Calculated properties

formula	symmetry	case	theory	remark	net magnetization [μB/atom]
AlC4CoMn2	C2	-	r2SCAN	-	0.40
Ga2O7V2	C2/m	(110) surface, film 9.7 angstroms in thickness	PBEsol	-	0.18
CaMnCl6	C2	-	HSE06	-	0.38
BaCaO6RuSr	F-43m	-	LDA	not the ground state	0.00